DFT results

Zr(NMe2)4 adsorbed on bare In0.5Ga0.5As(110), coverage 0.51 per nm², intact by r²SCAN+rVV10 (remark: the alloy is an ordered stand-in) -> shortest bond from adsorbate Zr to surface As 2.88 Å, shortest bond from adsorbate N to surface In 2.33 Å, shortest bond from adsorbate N to surface Ga 2.06 Å, largest change in Zr-N bond length on adsorption 0.181 Å, largest change in C-N bond length on adsorption 0.025 Å